Calculated properties

When chromium at the coincidence-lattice interface of ruthenium (0001) with the titanium-terminated (111) face of TiN (site of lowest segregation energy, one solute atom per 1.01 nm², near-coincidence match of 16:13 surface cells, in-plane rotation 13.9°, misfit accommodated by straining TiN 0.3% and 0.3%) is calculated with DFT (r2SCAN) (remark: an idealized interface, with no sites tried inside the TiN), the shortest Cr-Ru distance from the solute is 2.55 Å, the Bader charge of the Cr solute is 0.87 e, the Hirshfeld magnetic moment of the Cr solute is 1.96 μB and the Voronoi volume of the Cr solute is 13.1 Å³.